Computed values

r²SCAN predicts that the (001) face of Sc<sub>4</sub>Te<sub>4</sub>Se (space group C2/m) has a WF of 4.4 eV.
r²SCAN predicts that the (131) face of Ni<sub>5</sub>Zn (space group Cmmm) has a WF of 4.8 eV.
r²SCAN gives the (010) surface of Hf5ZrN6 (space group C2/m) a WF of 2.1 eV.
r2SCAN+rVV10 gives the (103) face of Y<sub>2</sub>ZrN (space group Immm) a WF of 3.0 eV.
r²SCAN predicts that the (001) face of ordered RhIn<sub>0.2</sub>Ga<sub>0.8</sub> (space group P4/mmm) has a WF of 3.7 eV.
r2SCAN+D3 gives the (20-1) face of BiTeSe<sub>4</sub> (space group P2/m) a WF of 4.9 eV.
r²SCAN predicts that the (101) face of CaPt<sub>4</sub>Si<sub>2</sub> (space group Pnma) has a WF of 4.3 eV.
r²SCAN gives the (001) face of CaHgCd<sub>2</sub> (space group Cmcm) a WF of 3.7 eV.
r²SCAN gives the (101) face of TiZnGa<sub>2</sub> (space group P4/mmm) a WF of 4.1 eV.
r²SCAN gives the (10-14) surface of Dy3Mn2Co7 (space group R-3m) a WF of 3.1 eV.
GGA-PBEsol predicts that the (11-20) face of In<sub>2</sub>Bi (space group P6<sub>3</sub>/mmc) has a WF of 4.0 eV.
r²SCAN predicts that the (101) face of Ti<sub>2</sub>Ge (space group Pnma) has a WF of 4.0 eV.